{"formula": "Cu2GaBS4", "sg": "I-4", "xc": "r2SCAN", "mean electron effective mass [electron masses]": 0.44}
{"formula": "Rb3SbSe4", "sg": "Pnma", "xc": "r2SCAN+rVV10", "mean electron effective mass [electron masses]": 0.57}